Computed values

According to HSEsol, the point defect Ni<sub>Co</sub> in a sheet of AuCoF<sub>6</sub> (substituted fraction x = 1/4) has a computed widest gap near the Fermi level of 3.396 eV, a computed gap between filled and empty levels of 3.396 eV, a net spin moment of the cell of 13 μB and a largest spin moment on one atom of 3.125 μB.
According to hybrid DFT (HSE06), Fe substituting for Mn in KMnF3 (I4/mcm) (1 in 8) (remark: doubtful) has a computed widest gap near the Fermi level of 3.796 eV.